{"compound": "orthorhombic antimony(III) selenide (Sb₂Se₃)", "space_group": "Pnma", "system": "isolated sheet, 3 ML", "method": "PBE+D2", "computed band gap [eV]": 0.76, "observed": "bulk Sb2Se3 (Pnma): band gap = 1.2 eV (300 K)"}
{"compound": "trigonal SrZn₂AsSb", "space_group": "P3m1", "system": "(11-20) slab, film thickness 6.5 Å", "method": "PBEsol", "ionization energy [eV]": 3.85}
{"compound": "cubic ordered Ta₀.₂₅Nb₀.₇₅", "space_group": "Fm-3m", "method": "PBE", "volume [Å³/atom]": 18.1}
{"compound": "IrPt", "space_group": "Pmmn", "system": "(010) surface, 9.6 Å film", "method": "PBEsol", "mean distance to the nearest neighbour [Å]": 2.655, "distance between the film's outermost nuclei [Å]": 7.703, "shortest distance between two atoms [Å]": 2.620}